First-principles data

## Li<sub>2</sub>Ca<sub>2</sub>SbBi (space group P-6m2, no. 187)
SevenNet-l3i5 (machine-learned potential) results
G<sub>H</sub>: 17.81 GPa
Hill Young's modulus E<sub>H</sub>: 45.51 GPa
C11: 72.77 GPa
C12: 28.19 GPa
C13: 25.03 GPa
C33: 33.06 GPa

## MoAg (space group P2<sub>1</sub>/m, no. 11)
EAM (force field) results
remark: doubtful
G<sub>H</sub>: 37.01 GPa
Hill Young's modulus E<sub>H</sub>: 101.0 GPa
Hill-averaged Poisson ratio: 0.365
isotropic aggregate V<sub>P</sub>: 4.239 km s⁻¹
polycrystalline shear wave velocity: 1.954 km s⁻¹
Debye temperature from elastic wave velocities: 252.7 K

## In<sub>6</sub>AlAs<sub>7</sub> (space group I-4m2, no. 119)
PET-MAD-S 1.6 (machine-learned potential) results
G<sub>H</sub>: 26.18 GPa
Hill Young's modulus E<sub>H</sub>: 68.19 GPa
C11: 98.21 GPa
C12: 27.03 GPa
C13: 46.58 GPa
C33: 80.24 GPa

## Zn<sub>5</sub>S<sub>4</sub>Se (space group R3m, no. 160)
SevenNet-l3i5 (machine-learned potential) results
G<sub>H</sub>: 27.90 GPa
Hill Young's modulus E<sub>H</sub>: 73.60 GPa
C11: 112.6 GPa
C12: 49.08 GPa
C13: 41.44 GPa
C33: 120.7 GPa